Simulation summary

PBEsol+D3(BJ) predicts that Ga2AlNAs2 (I-4m2) has an energy of formation of -0.17 eV per atom.
PET-OMat-S (machine-learned potential) predicts that NaScN2I2 (P4/mbm, #127) has an energy of formation of -0.87 eV per atom.